Computed values

Formula  Theory  Remark  Adsorption energy from the free atom (negative if bound) [eV]
single sodium atom on the (111) face of silver  RPBE  the same calculation in r2SCAN+rVV10 missed its lab check on metal adatoms  -1.509
Al/Pt(111) (single adatom, 3% biaxial tensile strain)  r2SCAN+rVV10  this method missed its lab check on metal adatoms; the slab's magnetism may be an artefact  -5.472
one zinc atom adsorbed on a 1T-phase SnS2 monolayer  HSE06+D3(BJ)//r2SCAN+rVV10  the same calculation in r2SCAN+rVV10 missed its lab check on metal adatoms  -1.115
single carbon atom on the (100) face of iridium  r2SCAN+rVV10  not checked against measurements  -7.951